Computed values

O vacancy near the interface of SiO2 on Si-strained Si0.5Ge0.5(001), within a-SiO2, 1.8 Å beyond interface 1, first shell of 2 Si | HSE06 (remark: one site in one model; shallow levels aren't counted) | equilibrium defect charge state across the full band gap of Si0.5Ge0.5 0.00 e